W_Ga + H near the interface of amorphous SiO2 on amorphous InGaZnO4, 0.3 Å into the a-InGaZnO4 from interface 1 | HSE (remark: one site in one model; the passivant doesn't stay bonded at the defect; its depth differs with its charge; not checked against measurements) | H binding energy relative to interstitial H 6.0 Å into a-InGaZnO4, positive if bound, E_F at the CBM of a-InGaZnO4 0.32 eV